| compound | space group | theory | mean bond length between the Ir site and its 7 nearest neighbours [Å] |
|---|---|---|---|
| Sr-Ca-Ir compound Sr₂Ca₃Ir₂ | C2/m | r2SCAN | 3.017 |